Computed values

| Compound | Space group | Theory | Remark | Highest optical phonon frequency at Γ [1/cm] |
|---|---|---|---|---|
| MgSc3C | Pm-3m | vdW-DF-cx | without LO-TO splitting | 365 |
| Mg2NiZn | Fm-3m | hybrid DFT (HSE06) | without LO-TO splitting | 279 |